1. Na2MnO2 (#71): r2SCANh calculated direct gap Eg^dir 1.90 eV, ρ 3.44 g cm⁻³
2. Pr4Lu2O9 (C2/m): HSE06 (remark: 4f levels left out) calculated direct gap Eg^dir 5.06 eV
3. PbMgSc2O5 (#63): HSE06 calculated direct gap Eg^dir 4.59 eV
4. Li3PaO4 (#139): r²SCAN calculated direct gap Eg^dir 3.47 eV
5. CsAg3TiO4 (#215): HSE06 calculated direct gap Eg^dir 2.59 eV
6. CsCuS (P63/mmc): HSE06 calculated direct gap Eg^dir 1.72 eV
7. Mg2AlTaN4 (#10): HSE06 calculated direct gap Eg^dir 1.60 eV, ρ 6.59 g cm⁻³, decomposition energy ΔEd (compound minus competing phases) 93 meV atom⁻¹
8. CdInAlTe4 (#82): HSEsol calculated direct gap Eg^dir 1.97 eV, ρ 5.41 g cm⁻³
9. Y2BeB2O7 (P-421m): HSE06 calculated direct gap Eg^dir 7.16 eV, ρ 4.61 g cm⁻³, decomposition energy ΔEd (compound minus competing phases) 22 meV atom⁻¹
10. TlFeSbI6 (#2): r2SCAN+rVV10 calculated direct gap Eg^dir 0.83 eV
11. Ba2InHO3 (Immm): HSE06 calculated direct gap Eg^dir 4.58 eV
12. silver aluminum oxide (AgAlO2) (#194): PBE calculated direct gap Eg^dir 2.42 eV